Compound	Symmetry	Method	Result
Ba3Al2Se6	C2/c	r2SCAN+rVV10 shifted to the HSE06 gap	static refractive index n(0) 2.26; high-frequency dielectric constant 5.12; refractive index at 589 nm 2.37; long-wavelength Δn 0.060; Δn at 589 nm 0.069; V-number 16
orthorhombic Ti5Ru6Ga	No. 71	r2SCAN	product of resistivity and electron mean free path along the least favourable axis 26.2 ×10⁻¹⁶ Ω m²
orthorhombic SrYAgTe3	No. 63	r2SCAN+rVV10	electron effective mass me* along the a direction 0.33 mₑ; me*[010] 1.1 mₑ; effective mass of electrons along the crystallographic c axis 1.3 mₑ
KUCl6	C2	HSE06	theoretical lowest direct bandgap 3.84 eV
tetragonal La2Cu4ZnSi3	No. 115	r2SCAN	density of states at the Fermi energy 0.39 per eV per atom
tetragonal V5CrAl2	No. 139	r2SCAN	perceptual lightness L* 82; colour parameter a* 3; b* (CIELAB color) 2; colour coordinate C* (CIELAB) 3
monoclinic TiP3O9	No. 9	r2SCAN+U	conduction-band density-of-states effective mass 6.2 mₑ; effective density of states for electrons at room temperature 3.9e+20 per cm³; energy offset of the next same-spin conduction band 0.00 eV; absolute energy difference between the majority- and minority-spin conduction band edges 0.64 eV; valence-band density-of-states effective mass 15 mₑ; effective valence band density of states (300 K) 1.4e+21 per cm³
WMo3Te2Se6	P-6m2	r2SCAN+rVV10	CBM effective mass 0.77 mₑ
tetragonal Sr3Zn2In	No. 123	r2SCAN	bulk modulus B 29 GPa
monoclinic K3RhCl6	No. 14	r2SCAN+rVV10	hole mass 7° off the c-axis 18 mₑ; hole effective mass along b 22 mₑ; hole effective mass at 7° from the normal to the bc plane 40 mₑ
hexagonal YCoSn	No. 189	r2SCAN	theoretical energy gap 0.00 eV
tetragonal TiNi6Pd	No. 123	r2SCAN	zz component of the Ti electric-field-gradient tensor in its principal axis system -1.64 ×10²¹ V/m²; titanium electric field gradient (EFG) asymmetry parameter 0.00; magnitude of CQ(Ti) 9.78 MHz; highest zero-field quadrupole resonance frequency of the Ti nuclei 2.10 MHz; zz component of the Pd electric-field-gradient tensor in its principal axis system 0.05 ×10²¹ V/m²; palladium electric field gradient (EFG) asymmetry parameter 0.00
orthorhombic Mg3Ag	No. 59	r2SCAN	perceptual lightness L* 92; colour parameter a* 1; b* (CIELAB color) -1; colour coordinate C* (CIELAB) 2
cubic HfPdPtIn	No. 216	r2SCAN	volume-normalised absorption cross-section of a small spherical particle in water over 400–700 nm 20 μm²/μm³; volume-normalised absorption cross-section of a small spherical particle in water over 700–1350 nm 5.7 μm²/μm³
cubic LaMgAgGa	No. 216	r2SCAN	interband imaginary permittivity ε″ at 3 eV 13; interband imaginary permittivity ε″ at 5 eV 5.2
monoclinic Rb3KMg2Sn2	No. 6	r2SCAN shifted to the HSE06 gap	n (λ = 589 nm, E at 50° to a) 3.78; n at 589 nm along the indicatrix axis 36° from the crystallographic c axis 2.28; nb(589 nm) 3.85
monoclinic MnCrS4	No. 10	r2SCAN+rVV10	⟨V_Bader⟩(Mn) 9.0 Å3; ⟨V_Bader⟩(Cr) 9.1 Å3; ⟨V_Bader⟩(S) 21.7 Å3
trigonal AlSnSbO6	No. 163	r2SCAN shifted to the HSE06 gap	static refractive index n(0) 1.91; high-frequency dielectric constant 3.64; refractive index at 589 nm 1.94; long-wavelength Δn 0.056; Δn at 589 nm 0.055; V-number 38
orthorhombic Cu9Ag	No. 65	r2SCAN	unscreened Drude plasma frequency ħω_p 8.78 eV; smallest eigenvalue of the unscreened plasma frequency tensor 8.60 eV; Q_LSP (−ε′/ε″) at 633 nm 1.3; solar energy absorption of an opaque layer 19 %; T_lum (film thickness 10 nm) 40 %; width of the hyperbolic frequency range 0.00 eV
tetragonal Na2CaPuF8	No. 119	r2SCAN	conduction-band density-of-states effective mass 24 mₑ; effective density of states for electrons at room temperature 3e+21 per cm³; energy offset of the next same-spin conduction band 0.00 eV; absolute energy difference between the majority- and minority-spin conduction band edges 0.99 eV; effective hole mass 25 mₑ; valence-band density-of-states effective mass 16 mₑ
Y6Ge2SbS3	C2/m	r2SCAN	density of states at the Fermi energy 0.18 per eV per atom
trigonal PbAs4Te7	No. 164	r2SCAN+rVV10	average Pb Bader charge 0.65 e; average As Bader charge 0.21 e; average Te Bader charge -0.21 e
K3UV2Se6	C2/m	r2SCAN+rVV10	closest V–Se contact distance 2.66 angstrom; closest U–Se contact distance 2.80 angstrom; closest K–Se contact distance 3.16 angstrom
orthorhombic Hf2CuZn3	No. 25	r2SCAN	mean atomic volume 16.1 Å3/atom
quaternary Heusler MnCoNiSn	-	r2SCAN	⟨V_Bader⟩(Mn) 11.4 Å3; ⟨V_Bader⟩(Co) 13.1 Å3; ⟨V_Bader⟩(Ni) 13.5 Å3; ⟨V_Bader⟩(Sn) 17.1 Å3
monoclinic Mo2RhPt6	No. 12	r2SCAN	avg. Im ε_inter for λ from 800 to 2500 nm 71
tetragonal Cu2BeSiSe4	No. 121	r2SCAN	CBM effective mass 0.37 mₑ
orthorhombic La3Ni3Al	No. 63	r2SCAN	theoretical energy gap 0.00 eV
PaGeSe	I4/mmm	r2SCAN	magnetic moment 0.00 μB per atom
trigonal SrPbMnBr6	No. 163	r2SCAN+U+rVV10	magnetic moment 0.00 μB per atom
BaHoCo4O7	Cmc21	r2SCAN+U	occupation n_5p per Ba atom 5.9; centroid of the occupied Ba 5p PDOS (E_VBM = 0) -12.19 eV; occupation n_5d per Ho atom 1.2; centroid of the occupied Ho 5d PDOS (E_VBM = 0) -3.60 eV; occupation n_3d per Co atom 7.1; centroid of the occupied Co 3d PDOS (E_VBM = 0) -3.17 eV
orthorhombic Mg2RhPt5	No. 55	r2SCAN	theoretical band gap with SOC 0.00 eV